[HSE06] an O dangling bond (backed by one Si) with F in place of the O near the interface of SiO2 on Si(001) (model 3), 5.4 Å into the amorphous SiO2 from interface 1 (remark: one site in one model; not checked against measurements): passivation reaction energy (negative if exothermic) exchanging atoms with F2 molecules and O2 molecules (Fermi level at mid-gap of Si) = -3.18 eV
[transition-state theory on rev-vdW-DF2//r2SCAN+rVV10 (no better than guessing on published processes)] bare Mo(110) versus amorphous SiO2 with 4.1 OH per nm², initial uptake of Mo(CO)6 after the inhibitor methanesulfonic acid (100 Pa; a layer with a one-molecule gap in each cell wherever it stays), precursor at 10 Pa (remark: this method missed its lab check on sticking probabilities; first steps on ideal surfaces, not a film's selectivity; one patch of a glass that a learned potential made; the slab has a lower form; this approach missed its lab check on selectivity; uptake on Mo(110) may be too low): log10 of the uptake rate on Mo(110) over that on SiO2 (150 °C) = -3.2